Computed values

formula; symmetry; functional; average DOS within approximately ±0.2 eV of the Fermi level [states/eV per atom]
Ni6SiSe2; I4mm; GGA-PBE; 0.577